compound	space group	system	theory	remark	energy of substitution [eV]
orthorhombic In₄AlSb₅	F222, No. 22	Si on the In site (site 2 of 2), 1 in 12	MACE-MPA-0 (machine-learned potential)	-	0.98
trigonal BeZn₃Te₄	P3m1, No. 156	B on the Be site, 1 in 4	r²SCAN	-	3.40
orthorhombic Zr₃GaN	Cmcm, No. 63	O on the N site, 1 in 6	MACE-MPA-0 (machine-learned potential)	-	-1.60
rhombohedral barium titanium oxide	-	Rb on the Ba site, 1 in 9	r²SCAN	-	5.18
La4Ti3O12	R-3	Ta substituting for Ti (site 2 of 2), 1 in 6	r²SCAN	-	1.44
chalcopyrite copper gallium disulfide	-	Ge on the S site, 1 in 16	SevenNet-l3i5 (machine-learned potential)	-	1.91
trigonal TaSn₂SSe₅	P3m1, No. 156	Pb on the Sn site (next to 6 Se), 1 in 8	rVV10	-	0.99
trigonal YNi₃AuB	P3̄1m, No. 162	C on the B site, 1 in 6	r²SCAN	-	1.07
orthorhombic CaAg₂	Imma, No. 74	Y on the Ca site, 1 in 8	HSE06	-	0.07
tetragonal ZrNiSi	P4/nmm, No. 129	Al on the Ni site, 1 in 8	BLYP	doubtful: it includes the strain energy of another functional's geometry	0.40
monoclinic Zn₅STe₄	Cm, No. 8	I on the Te site (site 2 of 2), 1 in 12	PET-MAD-S 1.6+D3(BJ) (machine-learned potential)	-	0.35
infinite-layer SrCuO₂	P4/mmm, No. 123	Y on the Sr site, 1 in 8	PBEsol	-	-2.60
wurtzite cadmium(II) sulfide	-	Ca on the Cd site, 1 in 18	PBEsol	-	-2.43
SrCu2GeSe4	Ama2	B substituting for Ge, 1 in 4	HSE06	-	1.48
orthorhombic YAu₃	Pmmn, No. 59	Cu on the Au site (site 1 of 2), 1 in 24	PBEsol	-	0.75
tetragonal La₂Ir₄AsP₃	P4̄m2, No. 115	Ge on the As site, 1 in 4	HSE06	-	0.24